* rutile (TiO2), iridium substituting for titanium, charge +3, spin 1, about D2h symmetry, nucleus: O with 3 Ti at 1.94 to 2.00 Å, 4.56 Å from the atom with the most spin, mean of 8 alike: r2SCAN on HSE06 geometries (remark: the ground state is unsure; in a test radical the isotropic part was over 25% off the all-electron value) a_iso(¹⁷O) -0.37 MHz, anisotropic ¹⁷O hyperfine coupling constant b (A∥ = a + 2b) -0.47 MHz
* ordered Hf0.5Zr0.5O2 (Pc), tungsten substituting for hafnium next to lanthanum substituting for zirconium, polar orthorhombic phase, Hf and Zr in alternate (001) planes, charge -1, spin 1, about C1 symmetry, nucleus: O with 1 W at 2.06 Å, 1 Hf at 2.15 Å and 1 Zr at 2.17 Å, 2.06 Å from the atom with the most spin: DFT-HSE06 ¹⁷O principal hyperfine coupling constant (smallest in magnitude) 1.10 MHz, intermediate-magnitude principal value of the ¹⁷O hyperfine tensor -1.25 MHz, ¹⁷O principal hyperfine coupling constant (largest in magnitude) 6.76 MHz, core-polarisation term of the isotropic ¹⁷O HFCC 1.57 MHz
* ZnO, zinc vacancy next to tin substituting for zinc, energetically preferred configuration in each charge state: DFT-HSE06 (remark: it may have changed its form; not checked against measurements) hydrostatic strain-induced shift in formation energy for charge state q = +1 at ΔV/V = -1.5%, with E_F at the valence band maximum 89 meV
* amorphous In-Ga-Zn oxide (In:Ga:Zn = 3:2:1), O atom (of a hydroxyl; neighbours Ga at 1.95 Å (which has 4 O), In at 2.20 Å (5 O), In at 2.35 Å (6 O); H at 0.990 Å; 0.99 Å from the defect) at interstitial H (charge +1; as a hydroxyl; nearest metals Ga at 2.4 Å, In at 2.5 Å, In at 2.8 Å, In at 2.9 Å and In at 3.0 Å): r2SCAN with half a core hole (remark: such values missed their lab check; a learned potential made the glass) E_onset(with defect) − E_onset(without defect) for the same atom's O K-edge absorption 1.97 eV, change in oxygen K-edge X-ray absorption centroid energy from that of the same atom without the defect 1.40 eV
* homogeneous gas reaction in which SiH2I2 and SiF4 swap ligands to yield SiHFI2 and SiHF3: transition-state theory with Eckart tunneling on ωB97M-V//ωB97X-D3(BJ) (remark: not checked against measurements) high-pressure-limit log₁₀(reaction efficiency per collision) at 100 °C -29.1, high-pressure-limit log₁₀(reaction efficiency per collision) at 200 °C -24.0, high-pressure-limit log₁₀(reaction efficiency per collision) at 300 °C -20.7, high-pressure-limit log₁₀(reaction efficiency per collision) at 400 °C -18.4
* GaN, chromium substituting for gallium, charge -1, spin 2, about C3v symmetry, nucleus: Ga with 4 N at 1.92 to 1.97 Å, 3.17 Å from the atom with the most spin, mean of 3 alike: r2SCAN on HSE06 geometries ⁶⁹Ga quadrupole coupling constant -9.67 MHz, net spin within the atom's Voronoi cell 0.012 electrons
* ordered AlSb0.75As0.25 (P-43m), tin substituting for antimony, alloy with an ordered atomic arrangement: DD-RSH-CAM (remark: not converged with the cell's size; this method missed its lab check on levels) ZPL (e⁻ capture at q = 0) 1.05 eV, lattice reorganization energy λ (e⁻ capture, initial q = 0) 0.17 eV, ⟨ħω⟩ (e⁻ capture, initial q = 0) 33 meV, lower-bound Huang-Rhys factor for capture of an electron by the defect with charge 0 5.2, classical activation energy for non-radiative electron capture by a centre of charge 0 1.17 eV, PL peak position for radiative electron capture by the 0 charge state 0.88 eV
* gaseous SbH2(OtBu), name: (tert-butoxo)dihydridoantimony: binary-encounter-Bethe (BEB) theory on G0W0 levels//ωB97X-D3(BJ) (remark: this method missed its lab check) maximum total electron-impact ionization cross section 18.8 Å²